First-principles data

CCSD(T)//ωB97X-D3(BJ) gives the gas-phase dissociative ionization e⁻ + RhMeCl → RhMe⁺ + Cl + 2 e⁻ (remark: not checked against measurements; spin-contaminated) a thermodynamic threshold energy at 0 K of 11.17 eV.
ωB97M-V//ωB97X-D3(BJ) gives the electron-impact fragmentation of AlCl(AsH3) gas into the cation Al(AsH3)⁺ and the atomic anion Cl⁻ (remark: not checked against measurements) a thermodynamic threshold energy at 0 K of 6.81 eV.